First-principles data

Within HSE06, Li6Zn3N4 in P3m1 is found to have a theoretical minimum direct band gap of 1.66 eV.